DFT results

Task: estimate the r2SCAN+rVV10 result for hexagonal Sc5Ge3 [P63/mcm].
Answer: volume 20 Å³/atom

Task: estimate the MACE-MPA-0 (machine-learned potential) result for monoclinic Ag2YGaGeO6 [C2].
Answer: formation energy -1.8 eV/atom

Task: estimate the rVV10 result for triclinic C15Bi2O15W3 [P-1] (external pressure of 2 GPa) (remark: doubtful: the cell isn't fully relaxed; without LO-TO splitting).
Answer: highest zone-center phonon 2050 cm-1

Task: estimate the PET-OMat-S (machine-learned potential) result for rhombohedral Sn6BiAs [R3m] (remark: without LO-TO splitting).
Answer: highest zone-center phonon 156 cm-1

Task: estimate the GGA-PBEsol result for YSc3Sb3Te [Immm] (Immm order with 50% unlike pairs).
Answer: calculated band gap 0.0 eV

Q: What does HSE give for monoclinic Mg2MnCl6 [C2/m] (ferromagnetic (001) planes stacked antiferromagnetically)?
A: The largest spin moment on one atom is 4.568 μB.

Task: estimate the HSE result for PuIr2Si2 [P4/nmm] (+2.25% uniaxial strain along [110]) (remark: not the ground state).
Answer: density of states within about 0.2 eV of the Fermi level 0.434 states/eV per atom, spin polarisation near the Fermi level 9.50 % and largest spin moment on one atom 4.801 μB

Q: What does GGA-PBEsol give for WO2 [Pbca]?
A: The calculated band gap is 0.0 eV.

Task: estimate the HSE03 result for orthorhombic Mn5Ga6 [Immm].
Answer: calculated band gap 0.0 eV

Q: What does SevenNet-0 (machine-learned potential) give for AlSnO3 [P-31m]?
A: The shear modulus (Hill average) is 28.82 GPa, the Young's modulus (Hill average) is 78.77 GPa, the elastic constant C11 is 215.5 GPa, the elastic constant C12 is 85.74 GPa, the elastic constant C13 is 43.85 GPa and the elastic constant C33 is 140.4 GPa.

Task: estimate the r²SCAN result for orthorhombic Al5P2Bi3 [Imm2] (fixed Al5P2Sb3 cell).
Answer: mean distance to the nearest neighbour 2.477 Å and mean distance from the Bi site to its 4 nearest neighbours 2.668 Å

Q: What does HSE12 give for hexagonal MgCdCu3Sn [P63mc] (fixed MgCdCu3Ga cell)?
A: The density of states within about 0.4 eV of the Fermi level is 0.194 states/eV per atom.